## zinc-blende GaAs (space group F-43m), interstitial W, charge +1, spin 1/2, about C3v symmetry, nucleus: Ga with 4 As at 2.44 to 2.46 Å, 4.73 Å from the atom with the most spin, mean of 3 alike
DD-PBE0 on HSE06 geometries results
net spin on the atom (in its Voronoi cell): 0.005 electrons

## hydroxylated (0001) surface of α-Al$_{2}$O$_{3}$ with a bridging OH density of 15.3 nm⁻², C atom (bonded to 3 H and C; one of 6 alike) of intact adsorbed Al(iBu)3, coverage 0.73 per nm²
r2SCAN ΔSCF on r2SCAN+rVV10 geometries results
remark: its lab check passed, but had no case like this
core-level C 1s binding energy (from the vacuum level of the adsorbate-free surface, calibrated to one measured line): 288.63 eV

## SiH3N(CH3)2 adsorbed on Si-terminated tetragonal MoSi2(112) precovered with 8.1 Cl per nm², 1.24 nm² cell
rev-vdW-DF2 results
remark: the surface itself rearranges; the layer has a lower arrangement that the search missed; may include a further rebuilding of the surface
net Bader charge on the adsorbate: 0.12 e
work function change on adsorption: -0.41 eV
highest harmonic wavenumber of the adsorbate: 3018 cm-1

## cubic ScAl (space group Pm-3m, cubic), vacancy-mediated yttrium diffusion, starting from Y on Al's site and a vacancy of Al, whose lowest pair has Y moved to Sc's site
r2SCAN results
Bader charge of Y (at the transition state): 1.13 e
magnetic moment of Y (at the transition state): 0.13 μB
relaxation volume (at the transition state): 29.7 Å³
shortest Y-Al distance (at the transition state): 2.77 Å
shortest Y-Sc distance (at the transition state): 3.05 Å

## gas-phase dissociative electron attachment e⁻ + SnCl3(hfac) → SnCl2(hfac)⁻ + Cl, hfac: hexafluoroacetylacetonato
ωB97M-V//ωB97X-D3(BJ) results
remark: not checked against measurements
thermochemical threshold energy at 0 K: -0.86 eV

## amorphous InGaZnO_x (In/Ga/Zn molar ratio 2/1/1), O atom (neighbours Zn at 1.93 Å (which has 4 O), In at 2.14 Å (5 O), In at 2.16 Å (6 O), In at 2.47 Å (5 O); 2.23 Å from the defect) at an O vacancy holding one H (charge -1; as H on metal; the missing O was bonded to 3 In and 1 Zn; nearest metals In at 1.8 Å, In at 2.1 Å, Zn at 2.2 Å, In at 2.3 Å and Ga at 3.2 Å)
r2SCAN ΔSCF results
remark: not checked against measurements; a learned potential made the glass; it may ionize in a larger cell; metals trap two of the electrons, and in HSE06 such forms are almost never as stable as charge +1; without the cell's charged background, about 0.2 eV higher per unit of positive charge
core-level O 1s binding-energy shift (relative to its element's mean in the defect-free film): -0.72 eV

## GaN, Zn$_{\mathrm{Ga}}$-As$_{\mathrm{N}}$ complex, in its lowest form at each charge
r2SCAN results
remark: not checked against measurements
relaxation volume (charge 0): 17.0 Å³
slope of the formation energy with tensile biaxial strain in the (001) plane (charge 0): -277 meV/%
slope of the formation energy with tensile strain under uniaxial stress along [100] (charge 0, minimum over orientations): -134 meV/%
slope of the formation energy with tensile strain under uniaxial stress along [100] (charge 0, maximum over orientations): -73 meV/%

## NbC (space group Fm-3m), Cd on Nb's site
r2SCAN results
Bader charge of Cd: 0.97 e
magnetic moment of Cd: 0 μB
relaxation volume: 4.1 Å³
shortest Cd-C distance: 2.34 Å